First-principles data

Calculations on Pb2NH (P-3m1) with r2SCAN yield a mass density of 10.11 g/cm^3, an average nearest-neighbour interatomic distance of 2.569 Å, a lattice parameter a of 3.571 Å, a lattice constant c of 6.389 Å and a mean distance between the lead site and the 6 closest atoms of 2.610 Å.
Calculations on CuPSr (F-43m) with HSE06 yield a mass density of 4.266 g/cm^3, an average nearest-neighbour interatomic distance of 2.845 Å, a lattice parameter a of 6.570 Å and a mean distance between the strontium site and the 4 closest atoms of 2.845 Å.
With r2SCAN, we obtain for Ti2Ni5Pd (I4/mmm) a mass density of 8.564 g/cm^3, an average nearest-neighbour interatomic distance of 2.567 Å, a lattice parameter a of 5.155 Å, a lattice constant c of 7.231 Å, a mean nearest-neighbour (NN) distance of nickel for a coordination number of 12 of 2.571 Å and a mean nearest-neighbour (NN) distance of palladium for a coordination number of 12 of 2.571 Å.
Calculations on CuCdGaTe3 (Cm) with PBEsol yield a mass density of 5.985 g/cm^3, an average nearest-neighbour interatomic distance of 2.597 Å, a lattice parameter a of 14.40 Å, a lattice parameter b of 4.345 Å, a lattice constant c of 6.165 Å and a conventional unit-cell parameter β of 115.3 degrees.
Calculations on Ca3F8Pb (Pm-3m) with HSE06 yield a mass density of 4.538 g/cm^3, an average nearest-neighbour interatomic distance of 2.407 Å, a lattice parameter a of 5.598 Å, a mean nearest-neighbour (NN) distance of calcium for a coordination number of 8 of 2.397 Å and a mean nearest-neighbour (NN) distance of lead for a coordination number of 8 of 2.508 Å.
Calculations on AlGa3Sb4 (P3m1) with r2SCAN yield a mass density of 5.179 g/cm^3, an average nearest-neighbour interatomic distance of 2.657 Å, a lattice parameter a of 4.330 Å, a lattice constant c of 14.28 Å and a mean distance between the antimony site and the 4 closest atoms of 2.660 Å.
Calculations on B4V (Immm) with r2SCAN yield a mass density of 3.996 g/cm^3, an average nearest-neighbour interatomic distance of 1.843 Å, a lattice parameter a of 2.901 Å, a lattice parameter b of 4.853 Å, a lattice constant c of 5.560 Å and a mean distance between the vanadium site and the 12 closest atoms of 2.208 Å.
Calculations on AsFe2PSr (I4mm) with r2SCAN yield a mass density of 5.907 g/cm^3, an average nearest-neighbour interatomic distance of 2.409 Å, a lattice parameter a of 3.846 Å, a lattice constant c of 11.60 Å and a mean distance between the iron site and the 4 closest atoms of 2.234 Å.
With r2SCAN, we obtain for Ag4CdCu (C2/m) a mass density of 10.01 g/cm^3, an average nearest-neighbour interatomic distance of 2.840 Å, a lattice parameter a of 4.982 Å, a lattice parameter b of 8.649 Å, a lattice constant c of 4.956 Å and a conventional unit-cell parameter β of 109.3 degrees.
Calculations on H6IrLiSr (F-43m) with r2SCAN yield a mass density of 4.973 g/cm^3, an average nearest-neighbour interatomic distance of 1.873 Å, a lattice parameter a of 7.313 Å and a mean distance between the lithium site and the 12 closest atoms of 2.590 Å.
With r2SCAN, we obtain for B2CoPt (Amm2) a mass density of 12.43 g/cm^3, an average nearest-neighbour interatomic distance of 1.995 Å, a lattice parameter a of 3.123 Å, a lattice parameter b of 3.162 Å, a lattice constant c of 7.461 Å and a mean distance between the platinum site and the 7 closest atoms of 2.274 Å.
In experiments on NaCl (halite, Fm-3m), the density is 2.165 g/cm³ (298 K). Calculations on NaCl (sodium chloride) (Cmcm) with r2SCAN+rVV10 yield a mass density of 2.207 g/cm^3, an average nearest-neighbour interatomic distance of 2.739 Å, a lattice parameter a of 3.728 Å, a lattice parameter b of 11.76 Å, a lattice constant c of 4.011 Å and a mean distance between the sodium site and the 5 closest atoms of 2.743 Å.
With r2SCAN, we obtain for CTiY (P4/nmm) a mass density of 4.652 g/cm^3, an average nearest-neighbour interatomic distance of 2.133 Å, a lattice parameter a of 3.565 Å, a lattice constant c of 8.357 Å and a mean distance between the carbon site and the 6 closest atoms of 2.446 Å.
Calculations on LaN4Zr3 (Pm-3m) with r2SCAN yield a mass density of 7.143 g/cm^3, an average nearest-neighbour interatomic distance of 2.388 Å, a lattice parameter a of 4.776 Å and a mean distance between the lanthanum site and the 6 closest atoms of 2.388 Å.
Calculations on ZrZn5Ga (P4/mmm) with r2SCAN yield a mass density of 6.796 g/cm^3, an average nearest-neighbour interatomic distance of 2.665 Å, a lattice parameter a of 4.000 Å, a lattice constant c of 7.450 Å and an average distance from the Zn site to its first coordination shell of 2.851 Å.
Calculations on Mo5Ru3 (Cmmm) with r2SCAN yield a mass density of 10.85 g/cm^3, an average nearest-neighbour interatomic distance of 2.623 Å, a lattice parameter a of 6.490 Å, a lattice parameter b of 8.665 Å, a lattice constant c of 4.263 Å and a mean distance between the molybdenum site and the 8 closest atoms of 2.691 Å.
Calculations on Ge4PbS2Se3 (R3m) with PBEsol yield a mass density of 6.026 g/cm^3, an average nearest-neighbour interatomic distance of 2.689 Å, a lattice parameter a of 3.925 Å, a lattice constant c of 49.49 Å and a mean distance between the lead site and the 3 closest atoms of 2.801 Å.
Calculations on Al3SnTa4V4 (P2/m) with r2SCAN yield a mass density of 9.834 g/cm^3, an average nearest-neighbour interatomic distance of 2.654 Å, a lattice parameter a of 5.167 Å, a lattice parameter b of 5.018 Å, a lattice constant c of 7.341 Å and a conventional unit-cell parameter β of 90.47 degrees.
With r2SCAN, we obtain for Al5Bi3Se3 (Pmm2) a mass density of 5.008 g/cm^3, an average nearest-neighbour interatomic distance of 2.498 Å, a lattice parameter a of 4.241 Å, a lattice parameter b of 12.69 Å, a lattice constant c of 6.151 Å and a mean distance between the bismuth site and the 4 closest atoms of 2.716 Å.
Experimentally, AgTe2Y (P3m1) has a density of 6.6 g/cm³ (trigonal, CuScS2 type, X-ray) and a = 4.323, c = 7.03 Å (trigonal, CuScS2 type). Calculations on AgTe2Y (P3m1) with r2SCAN yield a mass density of 5.890 g/cm^3, an average nearest-neighbour interatomic distance of 2.847 Å, a lattice parameter a of 4.479 Å, a lattice constant c of 7.333 Å and an average distance from the Te site to its first coordination shell of 2.987 Å.
With r2SCAN, we obtain for Cd5MgSTe5 (P3m1) a mass density of 5.223 g/cm^3, an average nearest-neighbour interatomic distance of 2.754 Å, a lattice parameter a of 4.548 Å, a lattice constant c of 22.30 Å and a mean distance between the magnesium site and the 4 closest atoms of 2.789 Å.
With r2SCAN, we obtain for Al3Fe2Mn (Cmmm) a mass density of 5.216 g/cm^3, an average nearest-neighbour interatomic distance of 2.620 Å, a lattice parameter a of 3.777 Å, a lattice parameter b of 11.42 Å, a lattice constant c of 3.655 Å and a mean distance between the aluminum site and the 12 closest atoms of 2.649 Å.
With r2SCAN, we obtain for LaSb2O4Cl (P4/mmm) a mass density of 6.009 g/cm^3, an average nearest-neighbour interatomic distance of 2.356 Å, a lattice parameter a of 3.850 Å, a lattice constant c of 8.985 Å and a mean distance between the lanthanum site and the 8 closest atoms of 2.474 Å.
With PBEsol, we obtain for Cd5PbTe6 (R3) a mass density of 5.911 g/cm^3, an average nearest-neighbour interatomic distance of 2.824 Å, a lattice parameter a of 8.133 Å, a lattice constant c of 22.58 Å and a mean nearest-neighbour (NN) distance of tellurium for a coordination number of 4 of 2.865 Å.